Calculated properties

At the DFT (r2SCAN) level, HfZr3Si2Ge2 [Pm] shows a mean distance d_avg of the 7 nearest atoms from the Zr site of 2.802 Å.